| compound | system | method | remark | zinc-67 quadrupolar coupling C_Q [MHz] | EFG tensor asymmetry |
|---|---|---|---|---|---|
| amorphous InGaZnO4 of low density (5.53 g/cm³) | Zn atom (bonded to 5 O at 1.93 to 2.27 Å), defect-free, quenched sample 8 | r2SCAN | such values missed their lab check; a learned potential made the glass | -15.2 | 0.55 |